## LaBS3 (C2/m), aluminum dopant on a boron site, substituted fraction x = 1/8
PET-OMAD-S (machine-learned potential) results
substitution energy: -1.29 eV

## SrLa2Cu6, (10-10)-oriented film, ~13 Å thick ({11-20} of the parent hexagonal lattice), outermost Cu replaced by Li
GGA-PBEsol results
net magnetic moment: 0.08 μB per atom